Crystal; Symmetry; Case; expt.; Method; Remark; Result
Sn3GeO8; Immm; Sb substituting for Sn (site 1 of 2), 1 in 6; -; DFT-LDA; doubtful: it includes the strain energy of another functional's geometry; substitutional energy 1.56 eV
TiMoSi2; P21/m; (010) surface, 8.0 Å film; -; DFT (PBEsol); -; work function 4.59 eV
PtAs2; Pa-3; -; band gap = 0.5 eV; WC; doubtful: the gap is so narrow that the bands may be crossed or inverted; calculated VBM–CBM gap 0.14 eV
GeSiO4; Cmmm; (010) surface, 6.1 Å film; -; r2SCAN+D3(BJ); -; surface energy per unit area 1.24 J/m2
RbLaS₂; R3̄m; arsenic at the sulfur position (As_S), 1 in 14; -; vdW-DF-cx; -; "total spin moment per cell 1 μ_B; highest spin magnetic moment among all atomic sites 0.583 μ_B"
ordered AlP₀.₅As₀.₅; P4̄m2; (100) facet, 6.0 Å film; -; DFT-LDA; -; CBM depth below vacuum 5.23 eV
Cs3Rb2Ca2As3; Imm2; -; -; PET-MAD-S 1.6+D3(BJ) (machine-learned potential); -; "transverse elastic wave velocity in the polycrystal 1.824 km s⁻¹; Debye temperature derived from elastic moduli 180.5 K"
ordered ZnS₀.₅Se₀.₅; P3m1; neutral sulfur vacancy (V_S) (site 2 of 3), 36-atom cell, from the pure elements; -; DFT (PBEsol); -; defect formation enthalpy ΔH_f 3.66 eV
gallium antimonide-I; -; (110) facet, 8.8 Å film; electron affinity = 4.06 eV (single crystal, (110) face, photoelectric threshold minus gap); DFT-LDA; -; CBM depth below vacuum 4.31 eV
ordered Hf₀.₅Zr₀.₂₅Ti₀.₂₅N; I4/mmm; oxygen at the nitrogen position (O_N) (next to 2 Hf, 2 Ti and 2 Zr), 1 in 16; -; DFT (PBEsol); -; density of states N(E) averaged over approximately E_F ± 0.4 eV 0.370 states/eV per atom
LaPt₂Si₂; P4/nmm; -; -; r2SCAN+rVV10; -; density of states N(E) averaged over approximately E_F ± 0.4 eV 0.450 states/eV per atom
Si₂CGe; Pmn2₁; (100) facet, 8.5 Å film; -; DFT (PBEsol); -; calculated VBM–CBM gap 0.33 eV